Relaxed structures from a DFT study of interstitial Na in Ge4Se3S (P-1)

They can include metastable forms and reference structures, such as a clean host or a free molecule. Learned potentials proposed many of the starting structures, and made any amorphous part.

A periodic cell (Ge32NaS8Se24, charge +1), relaxed in r2SCAN+rVV10:
65
Lattice="-11.7588 0.0165 -0.0215 3.5389 -2.9523 -10.8487 -3.7098 -11.5476 0.0072" pbc="T T T"
Ge -4.541 -4.747 -9.904
Ge -5.922 -13.464 -9.578
Ge -0.968 -7.75 -9.574
Ge -6.907 -7.598 -9.611
Ge -11.72 -13.428 -9.452
Ge -3.45 -10.687 -9.516
Ge -9.309 -10.525 -9.419
Se -3.489 -8.164 -9.362
Se -6.972 -5.106 -9.373
Ge 1.518 -4.816 -9.419
Se -8.365 -13.858 -9.329
Se -2.464 -13.848 -9.265
Se -5.979 -10.926 -9.258
Se -0.069 -10.891 -9.254
Se -9.416 -7.968 -9.253
Se -0.989 -5.195 -9.348
S -3.762 -5.396 -7.422
Na -5.693 -3.825 -7.154
S -2.998 -10.975 -7.128
Se -0.646 -8.023 -7.053
Se -6.435 -7.924 -7.12
Se -1.747 -2.293 -7.101
S -8.876 -10.655 -6.986
S -10.13 -5.113 -6.983
Ge -3.873 -7.696 -6.883
Ge -1.527 -4.844 -6.864
Se -7.792 -2.005 -6.899
Ge -2.966 -13.377 -6.779
Ge -0.627 -10.58 -6.77
Ge -6.429 -10.433 -6.756
Ge -9.906 -7.551 -6.731
Ge -9.031 -12.805 -6.018
Ge -8.118 -4.508 -5.918
Ge -12.855 -12.589 -4.298
Ge -4.312 -9.797 -4.164
Ge -10.263 -9.555 -4.168
Ge -2.013 -7.025 -4.189
Ge -7.862 -6.89 -4.153
Ge 0.237 -4.003 -4.181
Ge -5.379 -3.972 -4.062
Ge -3.035 -1.179 -4.126
Se -10.269 -12.13 -3.873
Se -11.279 -6.505 -3.855
Se -5.357 -6.49 -3.868
S -9.082 -3.517 -3.911
Se -4.277 -12.325 -3.782
S -1.941 -9.414 -3.769
S -7.847 -9.268 -3.848
S -3.023 -3.582 -3.789
Se -10.714 -9.357 -1.666
Se -4.854 -9.373 -1.681
Se -2.446 -6.503 -1.676
Se -8.342 -6.432 -1.68
Se -11.795 -3.653 -1.681
Se -5.939 -3.553 -1.663
Se -9.361 -0.735 -1.749
Se -3.509 -0.651 -1.672
Ge -13.217 -9.751 -1.374
Ge -7.368 -9.652 -1.45
Ge -2.554 -3.989 -1.385
Ge -8.44 -3.934 -1.413
Ge -4.93 -6.869 -1.336
Ge -10.849 -6.822 -1.327
Ge -5.96 -1.03 -1.296
Ge -0.059 -1.174 -1.169

A periodic cell (Ge32NaS8Se24, charge -1), relaxed in r2SCAN+rVV10 with forces of up to 0.10 eV/Å left:
65
Lattice="-11.7588 0.0165 -0.0215 3.5389 -2.9523 -10.8487 -3.7098 -11.5476 0.0072" pbc="T T T"
Ge -11.812 -13.487 -9.766
Ge -5.858 -13.554 -9.592
Ge -6.932 -7.739 -9.556
Se -0.04 -10.993 -9.481
Ge -9.34 -10.662 -9.519
Ge -1.067 -7.769 -9.46
Ge -4.467 -4.919 -9.476
Ge 1.349 -4.716 -9.484
Se -8.354 -13.922 -9.311
Se -6.039 -11.003 -9.345
Ge -3.48 -10.698 -9.31
Se -9.442 -8.08 -9.313
Se -3.555 -8.106 -9.251
Se -6.994 -5.239 -9.293
Se -2.491 -13.783 -9.177
Se -1.148 -5.197 -9.213
S -8.949 -10.992 -7.15
Se -7.513 -2.397 -7.214
Na -0.946 -11.724 -7.064
Se -6.51 -8.107 -7.064
S -4.067 -5.24 -7.097
S -9.886 -5.117 -7.138
Se -1.943 -2.287 -7.057
S -3.416 -10.81 -6.958
Se -0.587 -7.855 -6.9
Ge -9.851 -7.485 -6.879
Ge -6.54 -10.653 -6.832
Ge -3.991 -7.687 -6.758
Ge -7.496 -4.877 -6.789
Ge -5.079 -1.852 -6.793
Ge -1.706 -4.834 -6.709
Ge -3.394 -13.092 -6.256
Ge -12.031 -9.78 -5.253
Ge -4.897 -9.612 -4.168
Ge -7.936 -7.265 -4.154
Ge -11.222 -3.927 -4.162
Ge -2.281 -6.758 -4.073
Ge -5.449 -4.066 -4.14
Ge -8.872 -1.257 -4.143
Ge -3.312 -1.197 -4.139
Ge -10.216 -8.521 -4.049
Se -10.191 -12.294 -3.869
Se -4.504 -12.209 -3.933
S -7.367 -9.594 -3.824
S -2.012 -9.169 -3.784
Se -5.231 -6.57 -3.808
S -8.877 -3.687 -3.799
S -3.074 -3.597 -3.813
Se -11.452 -6.392 -3.589
Se -10.708 -9.356 -1.722
Se -11.838 -3.523 -1.698
Se -9.464 -0.636 -1.727
Se -4.73 -9.446 -1.629
Se -8.279 -6.595 -1.647
Se -2.451 -6.414 -1.577
Se -5.924 -3.698 -1.638
Se -3.558 -0.793 -1.62
Ge -13.235 -9.64 -1.476
Ge -7.271 -9.799 -1.402
Ge -8.419 -4.074 -1.424
Ge -2.612 -3.867 -1.441
Ge -6.1 -1.138 -1.438
Ge -0.178 -1.02 -1.409
Ge -4.921 -6.901 -1.256
Ge -10.721 -6.918 -0.971

A periodic cell (Ge32NaS8Se24, atomic moments summing to 0.6 μB), relaxed in r2SCAN+rVV10 with forces of up to 0.11 eV/Å left:
65
Lattice="-11.7588 0.0165 -0.0215 3.5389 -2.9523 -10.8487 -3.7098 -11.5476 0.0072" pbc="T T T"
Ge -11.798 -13.517 -9.773
Ge -5.854 -13.544 -9.6
Ge -6.963 -7.737 -9.557
Se -0.019 -11.016 -9.511
Ge -9.323 -10.659 -9.527
Ge -1.087 -7.757 -9.451
Ge -4.464 -4.916 -9.48
Ge 1.362 -4.741 -9.462
Se -8.349 -13.914 -9.32
Se -6.03 -10.992 -9.339
Ge -3.484 -10.674 -9.295
Se -9.469 -8.087 -9.293
Se -6.998 -5.238 -9.314
Se -2.474 -13.806 -9.153
Se -3.576 -8.09 -9.228
Se -1.142 -5.199 -9.203
S -8.96 -10.998 -7.158
Se -7.494 -2.409 -7.229
Na -0.993 -11.798 -7.141
Se -6.538 -8.088 -7.055
S -9.866 -5.154 -7.115
S -4.088 -5.219 -7.095
Se -1.949 -2.275 -7.063
S -3.431 -10.807 -6.936
Se -0.593 -7.857 -6.873
Ge -6.566 -10.638 -6.817
Ge -9.838 -7.517 -6.844
Ge -7.469 -4.887 -6.814
Ge -5.067 -1.857 -6.808
Ge -4.017 -7.65 -6.741
Ge -1.727 -4.809 -6.708
Ge -3.408 -13.102 -6.25
Ge -12.145 -9.823 -5.329
Ge -4.88 -9.646 -4.165
Ge -11.219 -3.963 -4.191
Ge -10.174 -8.733 -4.105
Ge -7.741 -7.095 -4.128
Ge -2.108 -6.766 -4.084
Ge -5.511 -3.972 -4.116
Ge -8.868 -1.266 -4.148
Ge -3.338 -1.169 -4.141
Se -10.182 -12.311 -3.868
Se -4.512 -12.208 -3.92
S -7.478 -9.485 -3.825
S -2.034 -9.187 -3.784
Se -5.279 -6.51 -3.779
S -8.879 -3.678 -3.798
S -3.125 -3.567 -3.826
Se -11.334 -6.46 -3.627
Se -10.68 -9.393 -1.728
Se -11.857 -3.549 -1.727
Se -9.455 -0.66 -1.732
Se -4.768 -9.439 -1.639
Se -8.25 -6.563 -1.617
Se -2.437 -6.401 -1.608
Se -5.943 -3.669 -1.609
Se -3.566 -0.756 -1.623
Ge -13.21 -9.683 -1.463
Ge -2.629 -3.856 -1.463
Ge -7.303 -9.769 -1.399
Ge -8.441 -4.043 -1.403
Ge -6.102 -1.112 -1.416
Ge -0.177 -1.051 -1.4
Ge -4.894 -6.903 -1.204
Ge -10.687 -6.948 -0.962

A periodic cell (Ge32NaS8Se24, charge +1), relaxed in r2SCAN+rVV10 with forces of up to 0.11 eV/Å left:
65
Lattice="-11.7588 0.0165 -0.0215 3.5389 -2.9523 -10.8487 -3.7098 -11.5476 0.0072" pbc="T T T"
Ge -5.944 -13.298 -9.631
Ge -7.004 -7.628 -9.57
Ge -1.159 -7.605 -9.615
Ge -11.85 -13.366 -9.512
Ge -3.567 -10.499 -9.517
Ge -4.59 -4.752 -9.498
Ge 1.309 -4.805 -9.46
Ge -9.439 -10.509 -9.386
Se -3.647 -7.98 -9.253
Se -1.212 -5.081 -9.26
Se -2.54 -13.808 -9.213
Se -6.07 -10.806 -9.166
Se -9.517 -8.006 -9.233
Se -7.109 -5.089 -9.203
Se -0.168 -10.887 -9.132
Se -8.386 -13.777 -9.045
S -3.113 -10.872 -7.109
Se -6.574 -7.926 -7.051
Se -0.759 -7.912 -7.073
S -10.009 -5.161 -7.064
S -4.114 -5.062 -7.113
Se -7.619 -2.283 -6.96
Se -1.794 -2.163 -7.048
S -8.841 -10.857 -6.908
Ge -3.057 -13.263 -6.771
Ge -10.022 -7.531 -6.76
Ge -1.731 -4.717 -6.751
Ge -0.797 -10.408 -6.694
Ge -4.057 -7.454 -6.742
Ge -7.601 -4.878 -6.705
Ge -6.365 -10.427 -6.631
Ge -5.131 -1.718 -6.211
Ge -9.82 -9.829 -4.915
Ge -8.934 -1.581 -4.87
Ge -7.96 -6.869 -4.157
Ge -4.587 -9.643 -4.126
Ge -2.216 -6.772 -4.145
Ge 0.343 -4.091 -4.132
Ge -5.409 -3.919 -4.096
Ge -3.051 -1.148 -4.065
Se -10.11 -12.365 -3.995
S -2.351 -9.083 -4
S -7.756 -9.294 -3.904
Se -5.435 -6.452 -3.858
S -8.992 -3.756 -3.918
Se -4.288 -12.209 -3.809
Se -11.401 -6.593 -3.814
S -3.053 -3.54 -3.722
Na -12.208 -10.575 -3.452
Se -8.437 -6.457 -1.651
Se -6.014 -3.565 -1.651
Se -4.976 -9.288 -1.596
Se -2.551 -6.438 -1.61
Se -11.853 -3.573 -1.649
Se -3.582 -0.619 -1.619
Ge -8.552 -3.887 -1.484
Se -9.438 -0.719 -1.5
Ge -7.507 -9.633 -1.446
Se -10.743 -9.386 -1.433
Ge -6.067 -1.031 -1.424
Ge -10.943 -6.888 -1.299
Ge -5.053 -6.768 -1.329
Ge -2.599 -3.917 -1.333
Ge -0.147 -1.038 -1.298
Ge -12.994 -9.983 -0.419

A periodic cell (Ge32NaS8Se24, charge +1), relaxed in r2SCAN+rVV10:
65
Lattice="-11.7588 0.0165 -0.0215 3.5389 -2.9523 -10.8487 -3.7098 -11.5476 0.0072" pbc="T T T"
Ge -6.932 -7.735 -9.683
Ge -5.835 -13.452 -9.569
Ge -11.733 -13.447 -9.529
Ge -9.256 -10.683 -9.458
Ge -3.388 -10.577 -9.461
Ge -1.037 -7.644 -9.549
Ge -4.408 -4.841 -9.466
Ge 1.329 -4.746 -9.55
Se -6.951 -5.203 -9.356
Se -5.916 -10.91 -9.271
Se -9.391 -8.127 -9.325
Se -8.318 -13.856 -9.228
Se -2.473 -13.794 -9.179
Se -0.027 -10.949 -9.191
Se -3.535 -8.038 -9.219
Se -1.156 -5.122 -9.218
S -9.85 -5.213 -7.22
S -8.787 -11.001 -7.073
S -2.945 -10.891 -7.073
Se -6.356 -8.139 -7.055
S -4.02 -5.164 -7.062
Se -0.565 -8 -7.039
Ge -7.425 -4.823 -6.96
Se -7.571 -2.305 -7.045
Se -1.727 -2.216 -7.047
Ge -9.811 -7.626 -6.891
Ge -6.377 -10.728 -6.77
Ge -2.928 -13.297 -6.679
Ge -12.312 -10.522 -6.733
Ge -3.832 -7.572 -6.707
Ge -1.637 -4.748 -6.706
Ge -5.05 -1.862 -6.733
Ge -7.403 -7.498 -4.8
Na -9.063 -5.443 -4.62
Ge -10.149 -9.745 -4.159
Ge -5.431 -4.039 -4.177
Ge -4.317 -9.695 -4.095
Ge -2.144 -6.836 -4.098
Ge -3.122 -1.172 -4.142
Ge -12.794 -12.448 -4.035
S -7.686 -9.637 -3.873
Se -5.205 -6.607 -3.871
Ge 0.205 -3.733 -3.918
Se -10.225 -12.254 -3.816
Se -4.302 -12.254 -3.83
S -1.959 -9.247 -3.778
S -3.07 -3.594 -3.789
Se -11.448 -6.337 -3.722
S -9.166 -3.206 -3.524
Se -8.35 -6.383 -1.863
Se -10.676 -9.306 -1.671
Se -5.968 -3.626 -1.675
Se -4.812 -9.394 -1.592
Se -2.517 -6.399 -1.579
Se -3.545 -0.731 -1.622
Se -9.478 -0.472 -1.568
Se -11.974 -3.458 -1.501
Ge -7.332 -9.727 -1.435
Ge -13.221 -9.505 -1.423
Ge -2.736 -3.874 -1.376
Ge -4.997 -6.854 -1.312
Ge -10.734 -6.785 -1.308
Ge -8.45 -3.984 -1.251
Ge -6.05 -1.101 -1.33
Ge -0.233 -0.902 -1.306

A periodic cell (Ge32NaS8Se24, charge +1), relaxed in r2SCAN+rVV10:
65
Lattice="-11.7588 0.0165 -0.0215 3.5389 -2.9523 -10.8487 -3.7098 -11.5476 0.0072" pbc="T T T"
Ge -11.64 -13.565 -9.579
Ge -5.812 -13.382 -9.553
Ge -3.411 -10.504 -9.602
Ge -1.133 -7.689 -9.583
Ge -6.883 -7.617 -9.606
Ge -9.136 -10.609 -9.502
Ge 1.352 -4.961 -9.466
Ge -4.546 -4.749 -9.486
Se 0.101 -11.014 -9.376
Se -2.393 -13.993 -9.309
Se -8.321 -13.748 -9.263
Se -9.354 -8.081 -9.311
Se -7.065 -5.08 -9.297
Se -5.898 -10.856 -9.205
Se -1.19 -5.17 -9.22
Se -3.519 -8.092 -9.008
S -2.712 -11.26 -7.333
Se -0.407 -8.136 -7.174
S -8.791 -10.886 -7.091
S -9.91 -5.226 -7.109
Se -7.568 -2.226 -7.054
Se -1.651 -2.234 -7.063
Ge -12.063 -10.747 -6.96
Se -6.658 -7.878 -7.042
S -4.177 -4.862 -7.05
Ge -9.722 -7.637 -6.793
Ge -7.551 -4.787 -6.787
Ge 0.917 -2.027 -6.839
Ge -8.749 -13.308 -6.74
Ge -6.426 -10.442 -6.709
Ge -1.715 -4.748 -6.735
Na -2.718 -9.042 -6.183
Ge -4.442 -7.024 -6.196
Ge -10.228 -9.732 -4.175
Ge -8.006 -6.91 -4.181
Ge -11.31 -3.946 -4.166
Ge -8.948 -1.174 -4.198
Ge -6.81 -12.627 -4.145
Ge -5.474 -3.78 -4.129
Ge -2.052 -6.86 -3.977
Ge -4.433 -9.662 -3.913
Se -5.482 -6.366 -3.859
Se -10.143 -12.269 -3.846
Se -4.293 -12.182 -3.824
S -7.842 -9.318 -3.827
Se -11.298 -6.483 -3.837
S -8.917 -3.582 -3.818
S -3.069 -3.493 -3.819
S -2.012 -9.272 -3.613
Se -10.698 -9.361 -1.66
Se -8.326 -6.448 -1.671
Se -11.84 -3.543 -1.689
Se -9.386 -0.701 -1.689
Se -3.543 -0.621 -1.657
Se -2.488 -6.348 -1.554
Se -5.949 -3.571 -1.628
Se -4.925 -9.273 -1.524
Ge -7.464 -9.639 -1.425
Ge -8.474 -3.909 -1.434
Ge -2.612 -3.797 -1.431
Ge -13.178 -9.749 -1.29
Ge -10.821 -6.839 -1.332
Ge -4.964 -6.731 -1.255
Ge -6.027 -1.029 -1.329
Ge -0.127 -1.047 -1.338

A periodic cell (Ge32NaS8Se24, charge +1), relaxed in r2SCAN+rVV10:
65
Lattice="-11.7588 0.0165 -0.0215 3.5389 -2.9523 -10.8487 -3.7098 -11.5476 0.0072" pbc="T T T"
Ge -11.864 -13.428 -9.601
Ge -5.881 -13.368 -9.632
Ge -6.898 -7.775 -9.58
Ge -1.069 -7.597 -9.553
Ge 1.318 -4.7 -9.608
Ge -9.358 -10.698 -9.485
Ge -3.518 -10.499 -9.516
Ge -4.402 -4.816 -9.508
Se -6.922 -5.205 -9.409
Se -8.345 -13.836 -9.304
Se -6.036 -10.834 -9.293
Se -9.411 -8.185 -9.331
Se -3.58 -7.959 -9.258
Se -0.145 -10.928 -9.222
Se -1.159 -5.073 -9.206
Se -2.507 -13.823 -9.007
S -9.744 -5.438 -7.371
Se -7.445 -2.326 -7.196
S -8.875 -10.978 -7.101
S -3.133 -10.65 -7.083
Se -0.624 -7.993 -7.057
S -4.059 -5.092 -7.09
Se -1.915 -2.092 -7.073
Se -6.537 -7.978 -7.048
Ge -7.325 -4.959 -6.981
Ge -9.817 -7.754 -6.858
Ge -6.513 -10.542 -6.776
Ge -4.996 -1.843 -6.793
Ge -0.675 -10.511 -6.744
Ge -4.015 -7.508 -6.729
Ge -1.691 -4.655 -6.712
Ge -3.356 -12.848 -6.349
Na -9.685 -3.295 -6.087
Ge -6.943 -12.67 -4.176
Ge -10.277 -9.708 -4.158
Ge -7.916 -6.938 -4.187
Ge -5.489 -3.943 -4.176
Ge -4.431 -9.579 -4.132
Ge -2.077 -6.842 -4.142
Ge -12.786 -12.599 -3.976
Se -4.414 -12.163 -3.878
Se -5.403 -6.483 -3.858
Ge 0.29 -3.872 -3.874
Se -10.264 -12.244 -3.827
S -7.884 -9.346 -3.813
S -2.033 -9.254 -3.808
Se -11.319 -6.383 -3.84
S -3.1 -3.533 -3.828
S -9.042 -3.456 -3.562
Se -10.809 -9.294 -1.681
Se -8.352 -6.46 -1.675
Se -5.954 -3.581 -1.658
Se -3.581 -0.657 -1.676
Se -4.917 -9.339 -1.63
Se -2.518 -6.38 -1.648
Se -9.52 -0.539 -1.569
Se -11.962 -3.463 -1.521
Ge -7.44 -9.668 -1.429
Ge -13.343 -9.54 -1.442
Ge -10.856 -6.782 -1.351
Ge -2.738 -3.848 -1.422
Ge -4.999 -6.796 -1.334
Ge -6.074 -1.054 -1.336
Ge -0.253 -0.926 -1.304
Ge -8.425 -3.97 -1.232

A periodic cell (Ge32NaS8Se24, charge -1), relaxed in r2SCAN+rVV10:
65
Lattice="-11.7588 0.0165 -0.0215 3.5389 -2.9523 -10.8487 -3.7098 -11.5476 0.0072" pbc="T T T"
Ge -11.812 -13.496 -9.742
Ge -5.879 -13.575 -9.611
Ge -6.948 -7.73 -9.552
Se -0.031 -11.003 -9.509
Ge -9.338 -10.658 -9.524
Ge -4.488 -4.922 -9.478
Ge 1.34 -4.744 -9.471
Ge -1.067 -7.791 -9.447
Se -8.376 -13.924 -9.311
Se -6.032 -11.016 -9.343
Ge -3.468 -10.7 -9.349
Se -9.453 -8.08 -9.305
Se -7.012 -5.233 -9.286
Se -2.513 -13.798 -9.159
Se -3.558 -8.115 -9.248
Se -1.154 -5.22 -9.216
S -8.947 -10.994 -7.153
Se -7.533 -2.388 -7.198
Se -6.514 -8.111 -7.066
S -4.073 -5.248 -7.099
S -9.897 -5.13 -7.124
Se -1.928 -2.305 -7.083
Na -0.847 -11.616 -7.049
S -3.382 -10.865 -7.004
Se -0.591 -7.89 -6.883
Ge -9.861 -7.503 -6.862
Ge -6.544 -10.653 -6.821
Ge -3.992 -7.69 -6.753
Ge -7.508 -4.876 -6.777
Ge -5.086 -1.859 -6.793
Ge -1.71 -4.849 -6.714
Ge -3.306 -13.171 -6.443
Ge -12.025 -9.773 -5.167
Ge -4.873 -9.628 -4.165
Ge -7.93 -7.241 -4.154
Ge -11.226 -3.926 -4.162
Ge -8.88 -1.254 -4.154
Ge -2.249 -6.74 -4.058
Ge -5.45 -4.043 -4.142
Ge -3.277 -1.181 -4.136
Se -4.478 -12.21 -3.953
Ge -10.215 -8.489 -4.006
Se -10.193 -12.301 -3.873
S -7.368 -9.582 -3.859
Se -5.243 -6.555 -3.831
S -8.877 -3.692 -3.792
S -3.071 -3.585 -3.817
S -2.021 -9.15 -3.743
Se -11.456 -6.379 -3.539
Se -10.705 -9.377 -1.695
Se -11.848 -3.506 -1.697
Se -9.477 -0.637 -1.733
Se -4.752 -9.422 -1.628
Se -8.269 -6.595 -1.632
Se -2.476 -6.39 -1.572
Se -5.921 -3.695 -1.639
Se -3.563 -0.775 -1.621
Ge -7.296 -9.776 -1.454
Ge -0.211 -1 -1.453
Ge -13.234 -9.654 -1.442
Ge -8.418 -4.074 -1.422
Ge -2.619 -3.847 -1.447
Ge -6.101 -1.133 -1.448
Ge -4.955 -6.868 -1.296
Ge -10.694 -6.959 -0.876

A periodic cell (Ge72NaS18Se54, atomic moments summing to 0.6 μB), relaxed in r2SCAN+rVV10:
145
Lattice="7.2487 8.5952 -10.8559 7.1351 8.7137 10.8612 10.3895 -8.62 10.8881" pbc="T T T"
S 5.551 6.353 -7.058
Se 7.978 9.147 -7.138
Ge 7.945 6.643 -6.768
Ge 7.588 4.646 -4.099
Ge 10.019 7.666 -4.108
Ge 12.328 10.447 -4.097
Se 4.233 5.05 -3.859
Se 10.1 5.076 -3.837
S 12.406 8.018 -3.782
S 11.505 13.773 -3.787
Se 4.718 2.184 -1.644
Se 10.588 2.228 -1.6
Se 7.146 5.074 -1.607
Se 13.013 5.122 -1.591
Se 9.521 7.968 -1.621
Se 11.915 10.872 -1.605
Ge 2.188 1.861 -1.441
Ge 8.059 1.908 -1.369
Ge 13.964 1.872 -1.38
Ge 7.003 7.608 -1.405
Ge 12.857 7.658 -1.415
Ge 9.387 10.529 -1.413
Ge 11.837 13.409 -1.412
Ge 4.629 4.718 -1.339
Ge 10.504 4.783 -1.334
Ge 17.783 1.033 1.191
Ge 6.048 1.075 1.331
Ge 11.844 1.081 1.331
Ge 15.693 12.525 1.344
Se 17.796 3.548 1.393
Ge 10.88 6.824 1.384
Ge 8.479 3.901 1.475
Ge 16.775 6.668 1.505
Ge 13.327 9.667 1.455
Se 3.558 0.681 1.616
Se 5.933 3.605 1.645
Se 11.704 3.609 1.62
Ge 14.274 3.841 1.602
Se 8.37 6.453 1.63
Se 13.181 12.208 1.63
Se 15.597 15.044 1.607
Se 9.367 0.671 1.651
Se 14.262 6.41 1.679
Se 16.71 9.246 1.695
Se 10.797 9.363 1.665
Se 15.296 0.711 1.762
Na 16.855 2.72 3.744
S 4.13 -2.213 3.806
S 10.013 -2.245 3.825
Se 6.427 0.728 3.837
Se 12.14 0.665 3.848
S 2.982 3.558 3.774
S 8.867 3.568 3.828
S 7.88 9.335 3.786
S 13.77 9.298 3.819
S 14.379 3.575 3.943
Se 5.39 6.502 3.859
Se 11.29 6.474 3.884
Se 16.092 12.228 3.854
Se 10.209 12.263 3.854
Ge 3.16 1.13 4.115
Ge 5.371 3.936 4.128
Ge 11.298 3.908 4.128
Se 17.223 6.648 4.09
Ge 7.927 6.904 4.115
Ge 13.817 6.863 4.139
Ge 10.261 9.71 4.141
Ge 12.738 12.651 4.118
Ge 12.376 -1.864 4.154
Ge 6.501 -1.811 4.165
Ge 8.925 1.157 4.165
Ge 16.145 9.674 4.169
Ge 14.518 1.192 4.328
Ge 17.411 4.615 5.584
Ge 12.099 -3.967 6.725
Ge 7.571 4.782 6.745
Ge 13.378 4.755 6.697
Ge 9.922 7.572 6.75
Ge 12.402 10.551 6.738
Ge 6.22 -3.914 6.78
Ge 8.661 -1.007 6.765
Ge 14.592 -1.028 6.756
Ge 16.977 1.736 6.795
Ge 10.931 1.815 6.787
Ge 18.273 10.66 6.783
Ge 19.448 5.5 6.907
Ge 15.733 7.83 6.851
Se 7.619 2.234 7.015
Se 13.475 2.219 7.026
Se 19.402 2.288 7.026
Se 6.612 8.017 7.034
Se 8.734 -3.546 7.058
S 16.97 -0.688 7.107
S 11.042 -0.608 7.093
S 9.97 5.152 7.089
Se 12.444 7.998 7.054
S 14.781 10.927 7.108
S 20.639 10.97 7.112
S 15.79 5.323 7.183
Se 18.26 8.086 7.166
Se 9.232 -6.443 9.198
Se 11.683 -3.522 9.204
Se 8.133 -0.637 9.245
Se 14.024 -0.649 9.238
Se 7.119 5.105 9.246
Se 12.949 5.113 9.203
Se 9.488 8.032 9.235
Se 10.534 2.26 9.274
Se 16.431 2.256 9.251
Se 18.823 5.194 9.297
Se 15.325 8.068 9.33
Se 21.233 8.052 9.285
Ge 11.498 -0.993 9.445
Ge 10.4 4.801 9.449
Ge 8.021 1.896 9.518
Ge 13.923 1.874 9.537
Ge 6.997 7.646 9.547
Ge 9.199 -3.922 9.587
Ge 16.324 4.762 9.589
Ge 12.812 7.648 9.557
Ge 18.739 7.75 9.687
Ge 15.371 -1.782 12.247
Ge 20.216 3.996 12.247
Ge 13.03 -4.723 12.272
Ge 11.964 1.058 12.32
Ge 17.849 1.068 12.298
Ge 14.302 3.985 12.256
Ge 10.864 6.847 12.292
Ge 16.703 6.859 12.331
Ge 22.605 6.913 12.351
Se 12.859 -2.148 12.512
Se 15.319 0.76 12.524
Se 11.797 3.612 12.507
Se 17.7 3.616 12.494
Se 14.191 6.516 12.54
Se 20.083 6.531 12.545
S 12.434 0.747 14.692
Se 14.725 3.658 14.742
Ge 12.509 -1.646 14.985
Ge 14.815 1.113 15.01
Ge 11.352 4.077 14.995
Ge 17.243 4.051 14.992
Ge 14.509 -1.017 17.643
Ge 16.918 1.937 17.583
S 19.29 2.323 17.939

A periodic cell (Ge72NaS18Se54, charge +1), relaxed in r2SCAN+rVV10:
145
Lattice="7.2487 8.5952 -10.8559 7.1351 8.7137 10.8612 10.3895 -8.62 10.8881" pbc="T T T"
Na 9.715 7.698 -7.079
Ge 10.118 10.251 -5.992
Ge 7.282 6.999 -5.878
Ge 7.562 4.631 -4.1
Ge 12.367 10.392 -4.087
Ge 10.046 7.596 -4.012
Se 10.074 5.071 -3.838
S 12.402 7.984 -3.764
Se 4.729 2.18 -1.646
Se 10.586 2.189 -1.632
Se 7.09 5.104 -1.633
Se 12.992 5.077 -1.637
Se 9.451 7.982 -1.612
Se 11.891 10.869 -1.625
Ge 2.218 1.814 -1.378
Ge 8.063 1.864 -1.413
Ge 13.944 1.854 -1.404
Ge 6.932 7.609 -1.408
Ge 12.87 7.603 -1.374
Ge 11.774 13.432 -1.413
Ge 4.568 4.705 -1.33
Ge 10.496 4.706 -1.314
Ge 9.424 10.51 -1.277
Ge 15.665 12.674 1.34
Ge 5.976 1.04 1.354
Ge 11.905 1.063 1.361
Ge 14.34 3.938 1.441
Ge 10.863 6.82 1.37
Ge 16.718 6.844 1.371
Ge 17.823 1.038 1.522
Ge 8.438 3.903 1.451
Ge 13.298 9.747 1.452
Se 3.522 0.676 1.638
Se 9.408 0.684 1.625
Se 8.343 6.459 1.614
Se 14.203 6.484 1.643
Se 10.77 9.366 1.623
Se 16.639 9.369 1.638
Se 15.565 15.155 1.6
Se 15.287 0.69 1.656
Se 5.904 3.602 1.661
Se 11.813 3.601 1.653
Se 17.718 3.594 1.675
Se 13.132 12.297 1.657
S 4.426 -2.456 3.538
S 10.02 -2.223 3.783
Se 6.432 0.665 3.841
S 8.891 3.557 3.81
S 14.781 3.569 3.814
S 7.841 9.343 3.789
S 13.722 9.369 3.81
Se 16.101 12.308 3.833
Se 12.305 0.718 3.865
Se 5.404 6.536 3.857
Se 11.254 6.501 3.868
Se 17.133 6.511 3.868
Se 10.157 12.241 3.862
S 15.643 -2.222 3.983
Ge 6.674 -1.907 4.038
Ge 12.386 -1.837 4.14
Se 17.994 0.902 4.078
Ge 8.936 1.115 4.117
Ge 14.827 1.146 4.124
Ge 11.277 3.939 4.141
Ge 5.464 4.004 4.149
Ge 17.16 3.956 4.146
Ge 7.926 6.924 4.103
Ge 13.784 6.939 4.137
Ge 10.227 9.695 4.11
Ge 16.12 9.767 4.128
Ge 12.665 12.657 4.148
Ge 6.203 -3.981 6.714
Ge 8.643 -1.027 6.729
Ge 10.948 1.777 6.723
Ge 16.709 1.941 6.678
Ge 7.559 4.786 6.715
Ge 13.437 4.788 6.727
Ge 9.909 7.566 6.699
Ge 15.793 7.607 6.727
Ge 12.353 10.551 6.718
Ge 18.267 10.558 6.734
Ge 12.021 -4.029 6.783
Ge 14.291 -1.039 6.763
Ge 19.323 4.963 6.78
Se 8.713 -3.569 7.023
S 16.739 -0.567 7.043
Se 7.598 2.211 7
Se 13.471 2.221 7.028
S 9.946 5.14 7.042
Se 12.435 8.004 6.996
Se 18.317 8.013 7.034
S 14.751 10.955 7.049
Se 14.535 -3.567 7.066
S 11.026 -0.646 7.079
Se 19.271 2.36 7.067
S 15.827 5.175 7.076
S 21.714 5.188 7.115
Se 6.576 7.991 7.067
S 20.645 10.917 7.077
Se 8.125 -0.67 9.229
Se 10.524 2.23 9.215
Se 16.407 2.253 9.206
Se 7.057 5.087 9.216
Se 12.92 5.123 9.207
Se 9.505 7.99 9.209
Se 15.356 8.046 9.218
Se 9.22 -6.445 9.268
Se 11.607 -3.548 9.272
Se 13.972 -0.658 9.254
Se 18.793 5.14 9.264
Se 21.23 8.029 9.276
Ge 10.393 4.776 9.417
Ge 16.256 4.808 9.443
Ge 9.101 -3.917 9.536
Ge 11.438 -1.005 9.463
Ge 8.026 1.867 9.537
Ge 13.887 1.888 9.528
Ge 12.846 7.662 9.508
Ge 7.014 7.604 9.607
Ge 18.718 7.684 9.551
Ge 10.75 6.944 11.882
Ge 15.368 -1.788 12.243
Ge 14.33 3.957 12.194
Ge 20.177 3.983 12.25
Ge 11.93 1.018 12.255
Ge 17.795 1.084 12.317
Ge 16.784 6.86 12.26
Ge 12.997 -4.728 12.388
Se 11.815 3.538 12.407
Se 14.288 6.508 12.416
Ge 22.633 6.872 12.403
Se 12.868 -2.17 12.502
Se 15.271 0.758 12.498
Se 17.656 3.623 12.497
Se 20.096 6.509 12.513
S 12.362 0.717 14.64
Se 14.688 3.658 14.711
S 13.409 -4.807 14.827
Ge 11.431 3.939 14.892
Ge 12.414 -1.689 14.994
Ge 14.739 1.104 14.993
Ge 17.213 4.074 14.991
Ge 14.455 -0.979 17.643
Ge 16.892 1.905 17.643
S 19.269 2.279 17.99
